First-principles data

r2SCAN run on hexagonal TaNbN2 (P-6m2, #187) finished: energy of formation = -1.3 eV/atom
r²SCANh run on triclinic Cd3Ga2Ti3O12 (P1, #1) finished: theoretical band gap = 4.0 eV
HSE06 run on tetragonal DyBi2O4Cl (P4/mmm, #123) (remark: 4f moments left out) finished: net moment = 0.0 μB/atom
r2SCAN run on tetragonal Nb8W6O7 (P4/mmm, #123) finished: density = 11.36 g/cm³, energy above competing phases = 75 meV/atom, cohesive energy = 7.09 eV/atom, states at Fermi level = 0.28 per eV per atom
PBEsol run on hexagonal Ta2CuC (P6_3/mmc, #194) finished: shear modulus = 79 GPa, Young's modulus = 211 GPa
r2SCAN run on hexagonal Li2Ca3N6 (P6_3/mcm, #193) finished: spin polarisation of the current, negative for the minority spin = 18 %, lowest plasma frequency of any direction = 1.50 eV, highest plasma frequency of any direction = 4.11 eV, resistivity times mean free path = 29.5 10⁻¹⁶ Ω m², resistivity times mean free path, along the best axis = 12.9 10⁻¹⁶ Ω m², resistivity times mean free path, along the worst axis = 81.9 10⁻¹⁶ Ω m²
r2SCAN run on tetragonal Cu2ZnTiS4 (I-4, #82), (101) face finished: surface energy = 0.5 J/m2
r²SCAN+rVV10 run on monoclinic Cs2MgGeTe4 (C2, #5) finished: change of the mean refractive index with pressure = 126.66 10⁻³ per GPa, largest stress-optic coefficient = 108.47 per TPa, largest acousto-optic figure of merit for longitudinal sound = 738.66 10⁻¹⁵ s³/kg, largest Brillouin figure n⁷p²/ρv = 3497 10⁻⁹ m² s/kg
r2SCAN run on Cr5Ge3 (I4/mcm) finished: density = 6.74 g/cm³, energy above competing phases = -12 meV/atom, cohesive energy = 3.65 eV/atom, states at Fermi level = 0.62 per eV per atom
r²SCAN+rVV10, harmonic run on tetragonal CuGaGe2P4 (P-42m, #111) finished: lowest optical phonon at Γ (negative if imaginary) by r2SCAN = 107 cm⁻¹, highest phonon at Γ without the LO shift by r2SCAN = 394 cm⁻¹, lowest phonon among the waves that double the cell (negative if imaginary) by r2SCAN = 77 cm⁻¹, most imaginary phonon (negative, or 0 if there is none) by r2SCAN = 0 cm⁻¹, top of the phonon spectrum by r2SCAN = 412 cm⁻¹, mean phonon frequency by r2SCAN = 253 cm⁻¹
r2SCAN run on ReTcO6 (Fm-3m) finished: volume = 13 Å³/atom
r²SCAN+U run on trigonal Sr3LaAgMn2O9 (P321, #150) (remark: the magnetic order is undecided) finished: net moment = 0.0 μB/atom
r²SCAN+rVV10 run on orthorhombic Tl2Mg3Te4 (Ibam, #72) finished: energy of formation = -0.7 eV/atom
r2SCAN run on monoclinic Y2Bi2O7 (P2_1, #4) finished: bulk modulus = 108 GPa
r2SCAN run on Lu2O3 (R-3c), (11-20) surface finished: surface energy = 1.6 J/m2
r²SCAN+U run on triclinic Mg8Ni3Mn2O13 (P1, #1) finished: net moment = 0.1 μB/atom
HSE06 run on orthorhombic Ag2ZnSiTe4 (Pmn2_1, #31) finished: theoretical band gap = 1.1 eV
r²SCAN+DMFT at 600 K with a fixed double counting, paramagnetic, with an assumed rate for phonons run on hexagonal FeZn3 (P6_3/mmc, #194), double counting: fixed, bands: r2scan, kelvin: 600 finished: resistivity at 600 K by DMFT = 119 μΩ cm
phonons at Γ and the response to a field (r²SCAN+rVV10) run on cubic Sr2BiI (Fd-3m, #227), temperature: 900, bands: hse06, carriers: electrons, doping: 19 finished: static permittivity, as AMSET was given it = 11.7, polar phonon's effective energy = 15 meV
PBEsol run on orthorhombic CaTm5MgS8 (Immm, #71), (110) face finished: surface energy = 0.6 J/m2
r2SCAN run on tetragonal Ca4CdO5 (I4/m, #87) finished: shear modulus = 75 GPa, Young's modulus = 186 GPa
r²SCAN+rVV10 run on monoclinic Se8S (C2, #5) finished: energy of formation = 0.0 eV/atom
r2SCAN run on tetragonal AlMoReO6 (P4_2nm, #102) finished: shear modulus = 138 GPa, Young's modulus = 354 GPa
r2SCAN run on Y2GaSi2 (Immm), spin-orbit: if heavy finished: phonon-limited resistivity at 300 K along the best direction in r2SCAN, with any correction for spin-orbit coupling = 18.59 μΩ cm, ratio of the highest to the lowest resistivity by direction in r2SCAN, with any correction for spin-orbit coupling = 2.75, phonon-limited resistivity at 77 K by Ziman's formula = 3.62 μΩ cm, rise of the phonon-limited resistivity with temperature at 300 K in r2SCAN, with any correction for spin-orbit coupling = 0.378 % per K, Drude lifetime of the electrons at 300 K in r2SCAN, with any correction for spin-orbit coupling = 9.2 fs, plasma energy in r2SCAN, with any correction for spin-orbit coupling = 4.40 eV
r2SCAN run on trigonal Na2Li2Ba5Pb2Sb4 (P-3m1, #164) finished: energy of formation = -1.0 eV/atom
phonons at Γ and the response to a field (r²SCAN) run on orthorhombic scandium(III) telluride (Fddd, #70), temperature: 600, bands: hse06, carriers: holes, doping: 19 finished: static permittivity, as AMSET was given it = 23.9, polar phonon's effective energy = 28 meV
r2SCAN run on Mg2HfB6 (P6/mmm) finished: density = 5.58 g/cm³, energy above competing phases = 18 meV/atom, cohesive energy = 5.68 eV/atom, states at Fermi level = 0.15 per eV per atom
r²SCAN+DMFT at 600 K with a fixed double counting, paramagnetic, with an assumed rate for phonons run on γ2-Mn5Al8 (R3m, #160), double counting: fixed, bands: r2scan, kelvin: 600 finished: resistivity at 600 K by DMFT = 273 μΩ cm, paramagnet's Seebeck coefficient at 600 K by DMFT = 10 μV/K
r2SCAN run on orthorhombic germanium arsenide (Cmcm, #63) finished: net moment = 0.0 μB/atom
r²SCAN+rVV10 run on monoclinic SbAsTe3 (P2_1/m, #11) finished: density = 6.28 g/cm³, energy above competing phases = 14 meV/atom, cohesive energy = 2.73 eV/atom
r2SCAN run on rhombohedral Ca7Ge2Bi2 (R-3m, #166) finished: energy of formation = -0.9 eV/atom
r²SCANh run on orthorhombic calcium metatantalate (Pmn2_1, #31) finished: electronic permittivity = 4.57, lowest optical vibration at Γ = 63 cm⁻¹, highest vibration at Γ, with the longitudinal shift = 961 cm⁻¹